DFT results

r²SCAN predicts that Zn10Au4RhIr (Cmmm) has a DOS near E_F (about ±0.4 eV) of 0.262 states/eV per atom.
GGA-PBEsol predicts that W at the vanadium position (W_V) in VTi3C2 (P63/mmc) (1/8 substitution) (remark: doubtful: the cells may differ in a second way, such as a distortion that only some of them made, so their differences needn't come from the stated change) has a DOS near E_F (about ±0.4 eV) of 0.707 states/eV per atom.
r2SCAN+SOC predicts that a neutral Y monovacancy (VY) (next to 3 As, 1 S and 2 Te) in Y6As3TeS2 (C2/m) (36-site supercell) has a DOS near E_F (about ±0.4 eV) of 0.275 states/eV per atom.
HSE predicts that Cu3Mg2P (P63/mmc) has a DOS near E_F (about ±0.4 eV) of 0.163 states/eV per atom.
r2SCAN+D3(BJ) predicts that I at the Se position (ISe) in Mo3TaS6Se2 (P-6m2) (1/8 substitution) has a DOS near E_F (about ±0.4 eV) of 0.158 states/eV per atom.
MS-B86bl predicts that Na substituting for Co in L12 TaCo3 (Pm-3m) (1 in 24) (remark: doubtful: the cells may be in different spin or electronic states, so their differences needn't come from the stated change) has a DOS near E_F (about ±0.4 eV) of 0.707 states/eV per atom.
LDA gives ZrNbSi4 (F222) a DOS near E_F (about ±0.4 eV) of 0.260 states/eV per atom.
GGA-PBEsol gives a neutral Ag interstitial in SrAg7Zn5 (C2) (26-atom cell) a DOS near E_F (about ±0.4 eV) of 0.316 states/eV per atom.
r2SCAN+D3(BJ) gives Li at the Ta position (LiTa) (site 1 of 2) in 4H(b)-tantalum diselenide (1/12 substitution) a DOS near E_F (about ±0.4 eV) of 0.528 states/eV per atom.
r2SCAN+SOC predicts that a neutral Ti vacancy (site 4 of 4) in Ti4Ru2NiAl9 (P4mm) (32-atom cell) has a DOS near E_F (about ±0.4 eV) of 0.602 states/eV per atom.
vdW-DF-cx gives InIr2Ti (I4/mmm) a DOS near E_F (about ±0.4 eV) of 0.319 states/eV per atom.
r²SCAN predicts that a neutral interstitial B atom (B_i) in MoSi (P4/nmm) (32-site supercell) has a DOS near E_F (about ±0.4 eV) of 0.351 states/eV per atom.
GGA-PBEsol predicts that a substitutional Zn atom (ZnTi) (11-fold site) in omega-phase titanium (1/36 substitution) has a DOS near E_F (about ±0.4 eV) of 1.164 states/eV per atom.
mBEEF predicts that P at the N position (PN) (next to 6 Ta) in MoTa2N3 (P-6m2) (1/12 substitution) has a DOS near E_F (about ±0.4 eV) of 0.316 states/eV per atom.
optPBE-vdW predicts that a neutral In-on-La antisite in La2NiIn10 (I4/mmm) (26-atom cell) (remark: doubtful) has a DOS near E_F (about ±0.4 eV) of 0.412 states/eV per atom.
BEEF-vdW gives a neutral Ag monovacancy (VAg) (next to 4 Ag and 8 Pt) in Ag3Pt5 (Cmmm) (32-site supercell) a DOS near E_F (about ±0.4 eV) of 0.857 states/eV per atom.
r2SCAN+SOC gives Sc6GeTe2S3 (C2) a DOS near E_F (about ±0.4 eV) of 0.474 states/eV per atom.
HISS predicts that Pt5Fe4 (I4/mmm) (remark: doubtful: the cells may be in different spin or electronic states, so their differences needn't come from the stated change) has a DOS near E_F (about ±0.4 eV) of 0.230 states/eV per atom, a spin polarization near the Fermi level of -21.94 % and a maximum local spin moment of 3.597 Bohr magnetons.
HSE predicts that neutral antisite Rh on the Cu sublattice (RhCu) in CuRh3 (P-6m2) (36-site supercell) has a DOS near E_F (about ±0.4 eV) of 1.058 states/eV per atom.
vdW-DF-cx predicts that Pd at the Pt position (PdPt) in Pt2B (P63/mmc) (1/16 substitution) has a DOS near E_F (about ±0.4 eV) of 0.500 states/eV per atom.
r²SCAN gives neutral antisite Fe on the Ga sublattice (FeGa) in GaIrFe6 (R-3m) (32-site supercell) a DOS near E_F (about ±0.4 eV) of 0.448 states/eV per atom, a spin polarization near the Fermi level of -17.91 %, a total magnetic moment per cell of 71.12 Bohr magnetons and a maximum local spin moment of 3.046 Bohr magnetons.
r²SCAN gives Sn7ScRh4 (Immm) (closely spaced dopants) a DOS near E_F (about ±0.4 eV) of 0.390 states/eV per atom and a pair interaction energy (negative = attractive) of 0.084 eV.
r²SCAN gives Ti at the Y position (TiY) in Al4FeY (Pmma) (1/4 substitution) a DOS near E_F (about ±0.4 eV) of 0.434 states/eV per atom.
HSE predicts that CdCu4Yb (F-43m) (remark: doubtful) has a DOS near E_F (about ±0.4 eV) of 0.424 states/eV per atom.
r²SCAN gives Pb at the Sb position (PbSb) in half-Heusler PtDySb (1/8 substitution) (remark: doubtful: the cell isn't fully relaxed) a DOS near E_F (about ±0.4 eV) of 0.918 states/eV per atom, a spin polarization near the Fermi level of -75.28 %, a total magnetic moment per cell of 39.82 Bohr magnetons and a maximum local spin moment of 4.933 Bohr magnetons.
LAK predicts that YMg5 (R32) has a DOS near E_F (about ±0.4 eV) of 0.531 states/eV per atom.
r²SCAN gives WMgSe4 (P2/c) a DOS near E_F (about ±0.4 eV) of 0.217 states/eV per atom.
HSE12 gives Ag6Zn6Sn (C2/m) a DOS near E_F (about ±0.4 eV) of 0.207 states/eV per atom.
HISS predicts that Au substituting for Ag in NbMo5PtAg (Pmm2) (1 in 4) has a DOS near E_F (about ±0.4 eV) of 0.674 states/eV per atom.
r2SCAN+rVV10 gives a neutral Se monovacancy (VSe) (site 3 of 3) in PtTaSSe3 (P3m1) (24-site supercell) a DOS near E_F (about ±0.4 eV) of 0.385 states/eV per atom.
r²SCAN predicts that a neutral N monovacancy (v_N) (next to 3 Hf and 3 Nb) in VNb2HfN4 (P3m1) (32-site supercell) has a DOS near E_F (about ±0.4 eV) of 0.373 states/eV per atom.
r²SCAN predicts that P at the N position (PN) (6-fold site) in Hf3SrN4 (P63/mmc) (1/24 substitution) has a DOS near E_F (about ±0.4 eV) of 0.230 states/eV per atom.